Computed values

Tl₂MoCl₆ (thallium molybdenum chloride) in I4/mmm; r2SCAN+U+rVV10; me* in the ab plane: 1.1 m₀; electron effective mass me* along the c direction: 26 m₀
PuSiPO in Pmc21; HSE; calculated energy gap: 0.00 eV
TiAuGa intermetallic in P6₃/mmc; r²SCAN; absolute value of eQV_zz/h at the gallium nucleus: 40.8 MHz; frequency of the uppermost Ga NQR line: 20.4 MHz
Tl3ThF7 in Cm; r²SCAN; E_f: -3.05 eV/atom
Au₅Ge (gold germanide) in Cmmm; r²SCAN; density of states at the Fermi level with spin-orbit coupling: 0.25 per eV per atom
C₁₈H₂₀N₆O₆ in P1̄; r2SCAN+rVV10 shifted to the HSE06 gap; long-wavelength refractive index: 1.77; optical dielectric constant: 3.14; n(589 nm): 1.82; long-wavelength birefringence: 0.312; 589 nm birefringence: 0.350; Abbe value: 21
Sr₃Mg₂Ga₄ intermetallic in C2/m; r²SCAN; E_f: -0.40 eV/atom
Na₂UI₆ (sodium uranium iodide) in R3̄; r2SCAN+rVV10; E_f: -1.26 eV/atom
LaNi₉Si₃ (lanthanum nickel silicide) in C2/m; r²SCAN; E_f: -0.41 eV/atom
RhPd₆Ag intermetallic in C2/m; r²SCAN; cell volume per atom: 15.1 Å³ per atom
BaScSe₂ (barium scandium selenide) in R3̄m; r2SCAN+rVV10; N_5d(EF) of Ba in states/(eV·Ba atom): 0.56; N_3d(EF) of Sc in states/(eV·Sc atom): 1.19; N_4p(EF) of Se in states/(eV·Se atom): 0.056
MnIrTe₄ (manganese iridium telluride) in P2/m; HSE; calculated energy gap: 0.00 eV
ordered Hf₀.₅Ti₁.₅As in I4mm; r²SCAN; minimum Ti–Ti interatomic distance: 2.62 Å; minimum Ti–As interatomic distance: 2.66 Å; minimum Hf–As interatomic distance: 2.69 Å
Ca2RhIrZn in Imm2; r²SCAN; Vzz(Zn): 9.37 ×10²¹ V/m²; asymmetry parameter of the electric field gradient at Zn: 0.67; absolute value of eQV_zz/h at the zinc nucleus: 27.6 MHz; frequency of the uppermost Zn NQR line: 7.73 MHz
BaMgAuSn₂ intermetallic in I4̄m2; r²SCAN; ⟨ε2^inter⟩ (800–2500 nm): 15
Sr₃CaBi₂O₉ (strontium calcium bismuth oxide) in P1̄; r2SCAN shifted to the HSE06 gap; long-wavelength refractive index: 2.07; optical dielectric constant: 4.28; n(589 nm): 2.19; long-wavelength birefringence: 0.047; 589 nm birefringence: 0.071; direct absorption onset at α = 1 μm⁻¹: 2.61 eV